Simulation summary

VNbO4 in I-4m2 | DFT-PBE (remark: doubtful: it includes the strain energy of another functional's geometry) | formation energy per atom: -2.47 eV per atom
CrTiNbN3 in P3m1 | DFT-PBE (remark: doubtful) | mean density of states in a window of roughly ±0.4 eV centred on EF: 0.819 states/eV per atom
GaAl2BN4 in Pm | DFT-PBE | calculated E_gap: 3.70 eV
Ge5Si3 in P3m1, uniaxial strain ∥ [11-20]: +1%, transverse dimensions constant | DFT-HSE06 | calculated Eg (direct): 0.767 eV
In2GaAlO6 in R3, -1.2% axial strain in the [1-100] direction | DFT-PBE (remark: doubtful) | directional harmonic mean hole mass ⟨1/mh*⟩⁻¹: 1.658 m₀
MgEu in Pm-3m, -2% axial strain in the [001] direction | DFT-PBE (remark: without LO-TO splitting) | highest Γ-point phonon frequency: 181 cm⁻¹
VLiI2F in C2/m, in the unit cell of VCuI2F | DFT-PBEsol | largest local magnetic moment (spin contribution): 1.962 μ_B
Sc2YLuO6 in P3m1 | r2SCAN+rVV10 | calculated Eg (direct): 4.640 eV